- rhombohedral LiTiV2F15 in R3c, #161: r2SCAN+U+rVV10 net magnetic moment 0.00 μB/atom
- orthorhombic FeGaSiO5 in Pnma, #62: r²SCAN net magnetic moment 0.00 μB/atom
- V2Se9 in C2/c: r2SCAN+rVV10 net magnetic moment 0.00 μB/atom
- ilmenite NaSbO3: HSE net magnetic moment 0.00 μB/atom
- orthorhombic Cs2TeO4 in Pnma, #62: r2SCAN+rVV10 net magnetic moment 0.00 μB/atom
- IrPt in P4/nmm: revTPSS net magnetic moment 0.00 μB/atom
- alpha-PtO2 in P-3m1: r2SCAN+rVV10 net magnetic moment 0.00 μB/atom
- InGaN2 in P-4m2: HSE net magnetic moment 0.00 μB/atom